Computed values

AgPd₂GaSe₄ [Pmmn]
functional: r2SCAN
density: 6.94 g/cm³
energy above competing phases: 79 meV/atom
cohesive energy: 3.39 eV/atom

BeCN₂ [P6₃cm]
functional: HSE06
calculated least direct gap: 3.50 eV